DFT results

We ran PBEsol on Fe2CoNi (space group Pmmm) (-0.5% uniaxial strain along [010]) and found that its calculated bandgap energy is 0.00 eV.
When HfSO5 (space group Pnma, no. 62) is calculated with r²SCAN+rVV10, the calculated bandgap energy is 4.68 eV.
When SnTiSr2O6 (space group P4/mmm, no. 123) (+2.25% [110]/[001] shear strain) is calculated with PBEsol, the calculated bandgap energy is 2.66 eV.
We ran r2SCAN on Cr2RbK3O8 (space group P-3m1, no. 164) (remark: doubtful) and found that its calculated bandgap energy is 3.22 eV.